Computed values

Within r2SCAN+U, monoclinic NiCo(TeO3)2 [C2] (at a temperature of 600 K) is found to have a lattice heat conductivity of 1.5 W/(m K), a monoisotopic lattice thermal conductivity of 1.5 W/(m K), a lattice thermal conductivity including grain-boundary scattering (100 nm grains) of 1.3 W/(m K), a lattice thermal diffusivity of 0.55 mm²/s, a constant-volume volumetric heat capacity ρc_v of 2.70 MJ/(m³ K) and an anharmonic phonon line width in % of frequency (heat-capacity-weighted average) of 6.6.

trigonal RbNaPb2As2 [P3m1] (at a temperature of 300 K) was studied in r2SCAN+rVV10, where its lattice heat conductivity equals 1.4 W/(m K), its monoisotopic lattice thermal conductivity equals 1.4 W/(m K), its lattice thermal conductivity including grain-boundary scattering (100 nm grains) equals 1.0 W/(m K), its lattice thermal diffusivity equals 1.1 mm²/s, its constant-volume volumetric heat capacity ρc_v equals 1.29 MJ/(m³ K) and its anharmonic phonon line width in % of frequency (heat-capacity-weighted average) equals 3.5.

Within r2SCAN meta-GGA, Li2SiF6 [P321] (at 300 K) is found to have a lattice heat conductivity of 2.9 W/(m K), a monoisotopic lattice thermal conductivity of 2.9 W/(m K), a lattice thermal conductivity including grain-boundary scattering (100 nm grains) of 2.5 W/(m K), a lattice thermal diffusivity of 0.89 mm²/s, a constant-volume volumetric heat capacity ρc_v of 3.21 MJ/(m³ K) and an anharmonic phonon line width in % of frequency (heat-capacity-weighted average) of 4.2.

Within r2SCAN meta-GGA, monoclinic BaSnO2 [P21/c] (at a temperature of 300 K) is found to have a κph ∥ a of 1.3 W/(m K), a lattice contribution to the b-axis thermal conductivity of 1.4 W/(m K) and a lattice thermal conductivity κl in the c direction of 1.5 W/(m K).

Within r2SCAN meta-GGA, YbNbO4 [C2/c] (at 600 K) is found to have a lattice heat conductivity of 2.9 W/(m K), a monoisotopic lattice thermal conductivity of 2.9 W/(m K), a lattice thermal conductivity including grain-boundary scattering (100 nm grains) of 2.5 W/(m K), a lattice thermal diffusivity of 0.91 mm²/s, a constant-volume volumetric heat capacity ρc_v of 3.21 MJ/(m³ K) and an anharmonic phonon line width in % of frequency (heat-capacity-weighted average) of 5.0.

Within r2SCAN meta-GGA, hexagonal Ho3CuGeS7 [P63] (at a temperature of 300 K) is found to have a lattice heat conductivity of 1.9 W/(m K), a monoisotopic lattice thermal conductivity of 1.9 W/(m K), a lattice thermal conductivity including grain-boundary scattering (100 nm grains) of 1.3 W/(m K), a lattice thermal diffusivity of 1.0 mm²/s, a constant-volume volumetric heat capacity ρc_v of 1.87 MJ/(m³ K) and an anharmonic phonon line width in % of frequency (heat-capacity-weighted average) of 2.2.

Within r2SCAN+rVV10, monoclinic Rb2Si2S5 [C2/c] (at a temperature of 300 K) is found to have a lattice heat conductivity of 0.46 W/(m K), a monoisotopic lattice thermal conductivity of 0.46 W/(m K), a lattice thermal conductivity including grain-boundary scattering (100 nm grains) of 0.41 W/(m K), a lattice thermal diffusivity of 0.35 mm²/s, a constant-volume volumetric heat capacity ρc_v of 1.31 MJ/(m³ K) and an anharmonic phonon line width in % of frequency (heat-capacity-weighted average) of 3.4.

orthorhombic CuGaTeS [I212121] (at a temperature of 600 K) was studied in r2SCAN meta-GGA, where its lattice heat conductivity equals 2.5 W/(m K), its monoisotopic lattice thermal conductivity equals 2.5 W/(m K), its lattice thermal conductivity including grain-boundary scattering (100 nm grains) equals 1.6 W/(m K), its lattice thermal diffusivity equals 1.4 mm²/s, its constant-volume volumetric heat capacity ρc_v equals 1.79 MJ/(m³ K) and its anharmonic phonon line width in % of frequency (heat-capacity-weighted average) equals 7.3.

tetragonal K5La4Si4O16F [I-4] (at a temperature of 300 K) was studied in r2SCAN meta-GGA, where its κph ∥ a equals 1.7 W/(m K), its lattice contribution to the b-axis thermal conductivity equals 1.7 W/(m K) and its lattice thermal conductivity κl in the c direction equals 2.1 W/(m K).

YHSe [P-6m2] (at 600 K) was studied in r2SCAN meta-GGA, where its lattice heat conductivity equals 12 W/(m K), its monoisotopic lattice thermal conductivity equals 13 W/(m K), its lattice thermal conductivity including grain-boundary scattering (100 nm grains) equals 8.8 W/(m K), its lattice thermal diffusivity equals 5.4 mm²/s, its constant-volume volumetric heat capacity ρc_v equals 2.16 MJ/(m³ K) and its anharmonic phonon line width in % of frequency (heat-capacity-weighted average) equals 1.0.

monoclinic Y4Te2SeS4 [C2/m] (at a temperature of 600 K) was studied in r2SCAN+rVV10, where its κph ∥ a equals 1.5 W/(m K), its lattice contribution to the b-axis thermal conductivity equals 1.4 W/(m K) and its lattice thermal conductivity κl in the c direction equals 1.5 W/(m K).

monoclinic LiCoPO4 (lithium cobalt phosphate) [C2/c] (at a temperature of 600 K) was studied in r2SCAN+U, where its κph ∥ a equals 3.8 W/(m K), its lattice contribution to the b-axis thermal conductivity equals 3.7 W/(m K) and its lattice thermal conductivity κl in the c direction equals 3.9 W/(m K).

hexagonal Sm3MnGaS7 [P63] (at a temperature of 300 K) was studied in r2SCAN meta-GGA, where its κph ∥ a equals 1.5 W/(m K), its lattice contribution to the b-axis thermal conductivity equals 1.5 W/(m K) and its lattice thermal conductivity κl in the c direction equals 2.4 W/(m K).

Within r2SCAN+U, orthorhombic AlMoO4 [Cmmm] (at a temperature of 300 K) is found to have a lattice heat conductivity of 22 W/(m K), a monoisotopic lattice thermal conductivity of 22 W/(m K), a lattice thermal conductivity including grain-boundary scattering (100 nm grains) of 14 W/(m K), a lattice thermal diffusivity of 7.5 mm²/s, a constant-volume volumetric heat capacity ρc_v of 2.91 MJ/(m³ K) and an anharmonic phonon line width in % of frequency (heat-capacity-weighted average) of 1.6.

Within r2SCAN meta-GGA, orthorhombic CeScS3 [Pnma] (at a temperature of 600 K) is found to have a lattice heat conductivity of 1.2 W/(m K), a monoisotopic lattice thermal conductivity of 1.2 W/(m K), a lattice thermal conductivity including grain-boundary scattering (100 nm grains) of 1.1 W/(m K), a lattice thermal diffusivity of 0.67 mm²/s, a constant-volume volumetric heat capacity ρc_v of 1.80 MJ/(m³ K) and an anharmonic phonon line width in % of frequency (heat-capacity-weighted average) of 4.9.

Within r2SCAN meta-GGA, SrAl2SiO3N2 [P212121] (at 600 K) is found to have a κph ∥ a of 2.1 W/(m K), a lattice contribution to the b-axis thermal conductivity of 2.3 W/(m K) and a lattice thermal conductivity κl in the c direction of 1.8 W/(m K).